Simulation summary

wurtzite ZnO containing 25 at.% calcium relative to total cations, (0001) film, equibiaxial strain +1%, one SQS realization, cell contents Zn₃₆Ca₁₂O₄₈ by r2SCAN+rVV10 -> Zn effective coordination number 4.0, average length of bonds to Zn 1.984 Å, Ca effective coordination number 4.2, average length of bonds to Ca 2.232 Å, O effective coordination number 3.7, average length of bonds to O 2.018 Å
molecular H₂ interstitial defect in amorphous InGaO (In/Ga = 1/5), averaged over void-adjacent sites by r2SCAN + transition-state theory (remark: a learned potential made the glass; not checked against measurements) -> log10 k for the minimum-barrier hop of H₂ to a new site (k in s⁻¹), q = 0, at 100 °C -1.4, log10 k for the minimum-barrier hop of H₂ to a new site (k in s⁻¹), q = 0, at 250 °C 2.5, log10 k for the minimum-barrier hop of H₂ to a new site (k in s⁻¹), q = 0, at 400 °C 4.6
transition state 2 of the aqueous-phase Ge(OH)₃-OGe(OH)₃ + H₃PO₄ reaction (Ge–O scission, cluster model of GeO₂), 3 further explicit waters, etchant at 1 mol/L, associative path; at this point: Ge-O breaks and H transfer by B3LYP-D4/C-PCM -> Ge–O distance to the leaving group 2.041 Å, magnitude of the imaginary wavenumber 770 cm^-1
AlMeCl2 adsorbed on bare RuAl(110), molecularly adsorbed at 1.00 per nm² by r2SCAN+rVV10 (remark: at best metastable, as a reacted form is lower in r2SCAN+rVV10) -> adsorption-induced deformation energy of the surface 0.21 eV, adsorbate distortion energy 0.87 eV, interaction energy of adsorbate and substrate frozen in their adsorbed geometries -3.47 eV, nonlocal vdW term of the adsorption energy -0.46 eV
Si(100) (2×1) reconstructed surface with every dimer atom capped by one H, PH3 adsorbed, 1.18 nm² surface unit cell by HSE06-D3(BJ)//r2SCAN+rVV10 (remark: not checked against measurements) -> adsorption energy for molecular (undissociated) adsorption, negative if favourable -0.31 eV
Ga dangling bond (back-bonds to two As and one O) near Al₂O₃ on In₀.₅Ga₀.₅As(001) with a cation-terminated surface, 0.5 Å into the In0.5Ga0.5As from interface 1, the upper cation-terminated (001) face of In0.5Ga0.5As against Al2O3, total charge 0, reaction: Ga• + H2O → Ga-OH + H by r2SCAN + transition-state theory with a kT/h prefactor (remark: one path at one site in one model; the released atom ends up bonded, not free; the reactants have a lower arrangement; not checked against measurements) -> log10 of the ZPE-corrected forward rate constant in s⁻¹ at 125 °C 3.5, log10 of the ZPE-corrected forward rate constant in s⁻¹ at 400 °C 7.6
Ir (space group Fm-3m), (311) surface, 16.2 Å slab, relaxed in the 1×1 cell, cut between atomic planes 1.16 Å apart, for the outermost Ir atom by r2SCAN meta-GGA -> atomic displacement along the outward surface normal from the bulk-truncated position -0.19 Å, displacement parallel to the surface from the ideal bulk site 0.05 Å, q_Bader -0.07 e, minimum Ir-Ir distance 2.594 Å
La,Ge-codoped polar orthorhombic (Pca2_1) Hf₀.₅Zr₀.₅O₂ with La on 6.25% and Ge on 3.12% of the cation sites and compensating vacancies on 1.56% of the O sites, zero stress, single Zr₁₅Hf₁₄La₂GeO₆₃ SQS, homogeneous polarization switching via the tetragonal phase by DFT-LDA (remark: not checked against measurements; includes an atom's hop to another site) -> ΔEsw (switching barrier) 28.6 meV per formula unit, energy of the polarization-reversed state with respect to the starting state, for a fixed dopant arrangement -6.4 meV per formula unit, half of the polarisation reversal 2P_s along the c-axis 49.5 μC/cm2
RhAl(001)/PbTiO₃(001)/RhAl(001) capacitor (P4mm film, Rh-terminated electrodes) under short-circuit boundary conditions, 16 cation planes thick, ending in TiO2 below and PbO above, CsCl-type RhAl strained to fit the film, abrupt single-domain model, polarized toward the top interface, planes counted from the interface that the polarization points away from by r2SCAN+rVV10 (remark: not checked against measurements; the electrode is strained by up to 7.8%) -> average cation charge from Bader analysis in cation layer 1 2.22 e, average cation charge from Bader analysis in cation layer 2 1.43 e, average cation charge from Bader analysis in cation layer 3 2.29 e, average cation charge from Bader analysis in cation layer 4 1.43 e, average cation charge from Bader analysis in cation layer 5 2.29 e, average cation charge from Bader analysis in cation layer 6 1.43 e
8-cation-layer CeO₂(110) slab (fluorite, Fm-3m) in vacuum, adsorbate density 6 H₂O/42 Å² on each face by LDA on r2SCAN+rVV10 geometries (remark: not checked against measurements) -> energy relative to the bulk cubic (fluorite, Fm-3m) phase and free H2O at 0 K -457.3 meV per cation
MoSi2 (space group I4/mmm), Zn on Mo's site, rich limits set by the pure elements or spontaneous vacancies, ignoring other compounds by RPBE on r2SCAN geometries (remark: not checked against measurements; may not be converged with the cell's size) -> E_sol(Zn), Mo-rich, μ_Zn = E_bulk(Zn) 3.77 eV, E_sol(Zn), Si-rich, μ_Zn = E_bulk(Zn) 2.39 eV
otherwise H-saturated Si(001)(2×1), reaction Si3H8(g) → Si2H5* + SiH3* (dissociative adsorption; Si2H5 goes to the Ge atom and SiH3 to the Si atom) at the two atoms of one dimer (bare Si and bare Ge), surface cell area 2.36 nm² by r2SCAN+rVV10 (remark: this method missed its lab check on barriers) -> energy barrier measured from the adsorbed state 0.39 eV, apparent barrier referenced to separated reactants -0.22 eV, reverse activation energy 2.30 eV, ΔE‡_overall, largest rise from any state to a subsequent one 0.39 eV
a-InGaZnO₄ (cooling rate 270 K/ps), O atom (bonded to 2 In and 1 Ga at 1.84 to 2.13 Å), quenched sample no. 8, free of defects by LAK on r2SCAN geometries (remark: such values missed their lab check; a learned potential made the glass) -> C_Q(¹⁷O) 4.73 MHz
ScAlGe (space group Cmcm, #63), r2SCAN-relaxed structure, a < c < b by r2SCAN + spin-orbit coupling + Boltzmann transport with a constant mean free path (remark: the same calculation in r2SCAN missed its lab check) -> apparent Hall density at T = 295 K based on the magnitude of the average RH 1.75 ×10²² cm⁻³, Hall-effect mobility at 295 K per nm of carrier mean free path 1.82 cm²/Vs
first transition state in the aqueous cleavage of the Si-H bond of Si(SiH3)2F-H (a cluster model of silicon) by water, 3 further explicit waters, in pure water, associative path; at this point: Si-O forms and 2 H transfers by ωB97M-V/SMD//B3LYP-D4 -> Wiberg bond order (WBO) of the silicon–hydrogen bond to the leaving group 0.90, q_IAO(central Si) 0.73 e, IAO charge on the leaving H -0.17 e, Wiberg bond index (WBI) for the incipient Si–O bond 0.50
gaseous hexafluoroacetylacetone (enol) (Hhfac), C atom (bonded to O and 2 C; C-O 1.23 Å, C-C 1.43 to 1.54 Å), free molecule by r2SCAN on r2SCAN+rVV10 geometries -> ground-state q_Bader(C) 0.90 e, C Bader charge (core-hole state, incl. hole charge) -0.17 e
Si adatom on Ni/Si-terminated fluorite NiSi2(331), bulk-truncated surface, most stable termination by DFT (PBEsol) (remark: the same calculation in r2SCAN missed its lab check on pure metals' adatoms; this ideal face wouldn't be stable in equilibrium) -> migration barrier parallel to [1̄10] 0.66 eV, Em (⊥ [1̄10]) 0.72 eV
amorphous InGaO_x (In/Ga = 3/1), O atom (bonded to 2 In and 1 Ga; to 3 In and 1 Ga without the defect; 2.60 Å from the defect) at interstitial H (charge +1; as a hydroxyl; nearest metals Ga at 2.3 Å, In at 2.6 Å, In at 2.8 Å, In at 3.0 Å and In at 3.0 Å) by LAK on r2SCAN geometries (remark: such values missed their lab check; a learned potential made the glass) -> C_Q(¹⁷O) 5.54 MHz
HfO₂ in the tetragonal P42/nmc phase with 3.12% carbon substitution on the cation sublattice, fully relaxed Hf₃₁CO₆₄ supercell, one special quasi-random structure by r2SCAN+rVV10 (remark: not checked against measurements; the tetragonal cell is distorted, and is tetragonal only on average) -> short lattice constant of the pseudocubic cell 5.045 Å, middle pseudocubic lattice parameter 5.076 Å, longest pseudocubic axis 5.192 Å
adsorbed cyclo-C(CH₃)(O)CHCHCHCHCH on the (110) surface of molybdenum by RPBE//rev-vdW-DF2 (remark: the same calculation in rev-vdW-DF2 missed its lab check) -> E_f [CH₄(g)/H₂O(g)/H₂(g) reference] 7.28 eV
a parallel bilayer of SnS2 on ZrS2 in AbC AbC stacking, sites lettered from the bottom, anions in capitals, strained to a common lattice by optB86b-vdW (remark: not checked against measurements; sensitive to the choice of valence shells) -> vertical separation between the closest atomic planes of neighboring layers 2.922 Å
H loss from adsorbed (CH₃)₃CN to give CH₃C(CH₂)(CH₃)N* and H* on β-Mo₂N(001) with Mo/N termination by RPBE//rev-vdW-DF2 -> Ea from the adsorbed reactant 0.95 eV
gas-phase ion-pair formation e⁻ + AlMe(OAc) → Al(OAc)⁺ + CH3⁻ + e⁻ by B2GP-PLYP-D3(BJ)//ωB97X-D3(BJ) (remark: not checked against measurements) -> thermodynamic energy threshold E_thr at 0 K 9.72 eV
amorphous SiO₂ with 4.1 OH/nm², reaction [C2H3O2]* + Ru(EtCp)(dmpd) → dmpd* + [C2H3O2]Ru(EtCp)* (Ru(EtCp)(dmpd) = (2,4-dimethylpentadienyl)(ethylcyclopentadienyl)ruthenium) at a full inhibitor layer of acetic acid (bound by AcOH + OH* → C2H3O2* + H2O; 3.4 per nm²), cell footprint 1.45 nm², gas pressure set to 10 Pa by transition-state theory on rev-vdW-DF2//r2SCAN+rVV10 (remark: not checked against measurements; a higher saddle may lie on the way; crowded by its periodic images; from a constrained structure, not a true saddle; one patch of a glass that a learned potential made; the slab has a lower form; with estimated vibrations) -> base-10 logarithm of the per-site net rate in s⁻¹ at 150 °C, assuming no competing reactions -31.0, base-10 logarithm of the per-site net rate in s⁻¹ at 250 °C, assuming no competing reactions -25.4, base-10 logarithm of the per-site net rate in s⁻¹ at 350 °C, assuming no competing reactions -21.6
amorphous Ti₄₂C₁₇N₄₁ with one Ti atom replaced by V, mean of the per-site values by PBEsol on r2SCAN geometries (remark: not checked against measurements; a learned potential made the glass; sites were chosen for an easy hop of the host's atom) -> dopant–vacancy pair binding energy, adjacent Ti vacancy, positive if attractive 0.08 eV, vacancy-mediated migration barrier into an adjacent Ti vacancy 1.80 eV, Q − Q_self for the vacancy hop, with Ti as the self-diffusing atom (barrier difference less binding) 0.35 eV
amorphous HfO₂ film on a monolayer of WSe₂, O atom (bonded to 2 Hf at 1.98 to 2.00 Å with an angle of 103°; 0.0 Å from the defect's centre; 1.6 Å into the amorphous HfO2 from the interface) at an O dangling bond (backed by two Hf) (charge -1; 1.6 Å into the amorphous HfO2 from the interface) in a stack by HSE06 ΔSCF on HSE06+D3(BJ) geometries (remark: atoms' shifts narrowly missed their lab check; one small model of the interface) -> O 1s core-level shift (CLS) referenced to the same atom in the defect-free cell -2.84 eV
GeSi3 (space group P-4m2), Cu on Si's site, an ordered alloy, on the 2g site with 2 Si + 2 Ge neighbours at a mean 2.38 Å by r2SCAN meta-GGA (remark: may be far off, from a poor partition) -> Bader charge of the Cu atom in charge state 0 -0.22 e, Bader charge of the Cu atom in charge state -1 -0.23 e, Bader charge of the Cu atom in charge state -2 -0.25 e
CH₂C(O)CHC(CH₂)O adsorbed on Ru(0001) already carrying 3.9 O adatoms per square nanometre, 1.02 nm² surface supercell by rev-vdW-DF2 (remark: this method missed its lab check on clean surfaces) -> E_f [CH₄(g)/H₂O(g)/H₂(g) reference] 4.07 eV, coverage-induced change in adsorption energy from the clean surface (positive if weaker) 0.43 eV
4-layer-thick WS₂ nanosheet with an AbA BcB CaC AcA stacking pattern, stacking written from the bottom layer up, anion sites capitalized by optB86b-vdW (remark: not checked against measurements) -> interlayer distance between the facing atomic planes of layers 1 and 2 from the bottom 3.066 Å, interlayer distance between the facing atomic planes of layers 2 and 3 from the bottom 3.063 Å, interlayer distance between the facing atomic planes of layers 3 and 4 from the bottom 3.073 Å
gas-phase reaction [Ge(OiPr)2]2 → 2 Ge(OiPr)2 by ωB97M-V//PBE0-D3(BJ) (remark: not checked against measurements) -> enthalpy of dissociation at 298 K 109.9 kJ mol⁻¹, reaction Gibbs free energy at 298 K and 1 bar 42 kJ mol⁻¹, reaction Gibbs free energy at 500 K and 1 bar -5 kJ mol⁻¹, reaction Gibbs free energy at 700 K and 1 bar -50 kJ mol⁻¹
gaseous Ir(CH3)Cl2 by PBE0-D3(BJ)//ωB97X-D3(BJ) (remark: the singlet is spin-contaminated, so the true gap may be twice this; strong spin-orbit coupling is left out) -> S–T gap (E_singlet − E_triplet) 27.8 kJ mol⁻¹
monoclinic HfO₂, Ba(Hf), M_tot = 1 μ_B at q = +1, M_tot = 0 μ_B at q = 0 by DD-r2SCAN (remark: from an extrapolated curve; such values missed their lab check) -> reorganisation energy λ for q = +1, starting at the q = 0 equilibrium geometry 1.22 eV, Huang–Rhys factor in charge state +1, starting from the geometry of charge state 0 34